Computed values

When MgZnScAs2 (space group P3m1) is calculated with HSE06 (remark: doubtful: it includes the strain energy of another functional's geometry), the formation energy referenced to the P-3m1 phases of Mg<sub>2</sub>ScAs<sub>2</sub> and Zn<sub>2</sub>ScAs<sub>2</sub> is -4.226 meV per atom.